First-principles data

Task: estimate the GFN1-xTB (tight binding) result for Mo3ReS8 (Pmm2) (-4.5% biaxial strain in the (010) plane) (remark: doubtful: it relaxed to a cell whose proportions differ from the given one's by over 8%).
Answer: mean atomic volume 16 Å3/atom